DFT results

Q: What does r2SCAN meta-GGA give for the (0 1 0) Sr<sub>2</sub>PbO<sub>4</sub> surface (Pbam) (O termination above Pb, from the bulk band edges)?
A: The conduction band minimum below the vacuum level is 4.79 eV.